Computed values

Q: What does DFT-LDA give for Fe₂BiScO₆ (R3) (-4.5% biaxial strain in the (0001) plane) (remark: doubtful: the run may have ended in a false, metastable or unconverged electronic or spin state)?
A: The net moment is 0.56 μB/atom.